Calculated properties

a Ga dangling bond (backed by two As and one O) near the interface of Al2O3 on Ga-terminated GaAs(001), 0.8 Å into the GaAs from interface 1, the upper cation-terminated (001) face of GaAs against Al2O3, total charge 0, reaction: among the atoms of Ga-H + H′2, a step that breaks Al-H and H-H and forms Ga-H and H-H | RPBE (remark: one path at one site in one model; a more direct path may be much lower; a doubtful saddle; no saddle lies above both ends; not checked against measurements) | relative energy of the transition structure (zero: neutral passivated defect alone + gaseous H₂) 2.00 eV